First-principles data

Crystal & Symmetry & System & experiment & Functional & Remark & Electron band mass [m₀] \\
\hline
SnSSe & - & two-dimensional crystal, strained +1.5% along both in-plane axes & - & DFT (PBE) & - & 0.36 \\
BaFCl & P4/nmm & +2.25% biaxial strain in the (001) plane, other dimensions held & - & DFT (PBEsol) & - & 0.56 \\
ordered Si$_{0.75}$Ge$_{0.25}$O$_{2}$ & C2 & - & - & optB88-vdW & - & 0.67 \\
InYAlN$_{3}$ & P2$_{1}$ & - & - & DFT (PBEsol) & - & 0.37 \\
moganite (silicon dioxide) & C2/c & uniaxially strained by -1% along [001] & SiO2 (amorphous): electron mass = 0.5 m_e (film, tunnelling effective mass, thermally grown thin oxide, Fowler-Nordheim tunnelling) & r2SCAN meta-GGA & - & 0.49 \\
Pb$_{3}$SnZr$_{2}$O$_{9}$ & Cmmm & - & - & DFT (PBEsol) & doubtful & 0.30 \\
rhombohedral BFO & R3c & -2.25% biaxial (0001) strain at constant perpendicular cell length & - & DFT (PBE) & doubtful & 6.77 \\
Pb2SnTiO6 & R3m & +0.8% uniaxial strain along [0001] & - & DFT (PBE) & doubtful & 1.03 \\
ordered Hf$_{0.25}$Ti$_{0.75}$O$_{2}$ & Cmmm & +4.5% (010) biaxial strain & - & PBE+U & doubtful & 0.96 \\
β-Si3N4 & P63/m & -1.5% uniaxial strain along [0001] & Si3N4 (amorphous): electron mass = 0.5 m_e (film, approximate value) & DFT-LDA & doubtful & 0.69 \\
SnMgSiGeN$_{4}$ & Cm & - & - & mBJ & - & 0.71 \\
magnesium sulphide & P6$_{3}$mc & - & - & r2SCAN meta-GGA & - & 0.28 \\
MgZn$_{3}$SnO$_{6}$ & R3m & uniaxially strained by +1% along [1$\bar{1}$00] & - & DFT (PBE) & doubtful: the gap is so narrow that the bands may be inverted & 0.13 \\
ordered In$_{0.5}$Ga$_{1.5}$O$_{3}$ & Cm & uniaxially strained by -2% along [100] & - & DFT (PBE) & - & 0.20 \\
Cd$_{2}$ZnCl$_{6}$ & P$\bar{3}$m1 & - & - & r²SCAN+D3(BJ) & - & 0.38 \\
Sc$_{3}$TaO$_{7}$ & C222$_{1}$ & - & - & DFT (PBE) & - & 1.49 \\
ordered Sc$_{0.5}$In$_{0.5}$N & C2/m & - & - & DFT (PBE) & doubtful & 0.18 \\
PbSn$_{4}$S$_{5}$ & I4/mmm & - & - & vdW-DF & doubtful: the gap is so narrow that the bands may be inverted & 0.14 \\
SnGeSi2O8 & Imm2 & +1% biaxial strain in the (001) plane & - & DFT (PBEsol) & - & 0.30 \\
ordered Ge$_{2.5}$Si$_{0.5}$N$_{4}$ & R$\bar{3}$m & - & - & DFT-LDA & - & 0.39 \\
InAg$_{3}$Li$_{4}$S$_{4}$ & P$\bar{4}$3m & - & - & MS2 & - & 0.69 \\
InGaAl2O6 & R3 & -2.4% biaxial strain parallel to (0001) & - & SCAN & - & 0.34 \\
Sc3In2N5 & I4/mmm & +0.75% uniaxial strain along [001] & - & DFT (PBE) & - & 0.31 \\
BaSrZr2O6 & P4/mmm & +1% biaxial strain in the (001) plane & - & DFT (PBEsol) & - & 0.49 \\